TiV2C2 (R-3m), (11-20) surface plane, 5.9 Å thick film / DFT-HSE06 (remark: doubtful: it includes the strain energy of another functional's geometry) / γ_surf: 3.54 J/m²
Ba2ScRuO6 (Fm-3m), barium-site rubidium (Rb_Ba), on 1 of 6 sublattice sites / DFT-PBEsol (remark: not the ground state) / lattice parameter a: 8.068 Å / average distance from the dopant site to its 12 nearest neighbors: 2.885 Å / volume change per atom: -0.475 %
Au4CuGa, (010) film, about 11 Å thick ({001} on the underlying tetragonal axes) / DFT-HSE06 / calculated energy band gap: 0.00 eV
GaAl5PAs5 (Pmm2), neutral aluminum on the arsenic site (Al_As) (site 5 of 5), 24-atom cell, μi = μi(pure element) / PET-OMat-S (machine-learned potential) / ΔEf: 3.38 eV
Cd4Zn2S5Se (P3m1), cadmium-site gold (Au_Cd) (site 1 of 4), on 1 of 12 sublattice sites / PET-OMat-S+D3(BJ) (machine-learned potential) / substitution energy: 1.79 eV
HfPt2S6 (R-3), two-dimensional (2D) nanosheet, number of layers: 1 / HSE06+D3 / cleavage energy: 0.27 J/m²
Ti4CoBi2 (I4/mcm), (101) surface plane, 4.4 Å thick film / PET-OMat-S (machine-learned potential) / γ_surf: 1.32 J/m²
Y2Sc2Ag3Hg5 (P1) / DFT-PBEsol (remark: doubtful: the cell and its end members may not have kept one structure) / energy of mixing ΔE_mix (reference states: YScAg4 and YScHg4, both in space group C2/m): 3.261 meV per atom